DFT results

RPA@r2SCAN gives HfS2SnTe2 (#156) a formation energy from the elements of -0.80 eV atom⁻¹.

rev-vdW-DF2 gives AuCa2Pd (#123) a frequency of the lowest Γ-point optical mode (negative values denote imaginary frequencies) of 38.67 cm^-1.

GGA-PBEsol gives CoSc3 (#194) (at the lattice parameters of Sc3Sn) (remark: doubtful: the cells may be in different spin or electronic states, so their differences needn't come from the stated change) a frequency of the lowest Γ-point optical mode (negative values denote imaginary frequencies) of -129.6 cm^-1.

HSE06 predicts that GeO2SiSr6 (#44) has a highest Gamma-point phonon wavenumber of the calculated cell of 345.5 cm^-1 and an energy relative to the composition-weighted average of Sr3SiO and Sr3GeO in their Imma forms of 0.085 meV per atom.

r²SCAN predicts that CaAs2 (P21/m) has an a-axis lattice constant of 4.427 angstrom, a unit-cell parameter b of 3.753 angstrom, a unit-cell parameter c of 8.917 angstrom, a density of 4.552 g/cc, an average nearest-neighbour interatomic distance of 2.689 angstrom and a mean bond length at the As site for 12-fold coordination of 3.267 angstrom.

GGA-PBEsol predicts that AgAuGe2La (#119) has a theoretical band gap of 0.00 eV.

PET-OMAD-S (machine-learned potential) predicts that CaGa4Ti2 (#139) has a C44 of 45.26 GPa, a VRH Poisson's ratio of 0.258, a longitudinal acoustic velocity (polycrystalline average) of 4.986 km s⁻¹, a transverse acoustic velocity v_T in polycrystalline form of 2.849 km s⁻¹ and a Debye temperature from elastic constants of 364.9 K.

AM05 gives AuC4K3N4 (#161) a theoretical band gap of 4.43 eV.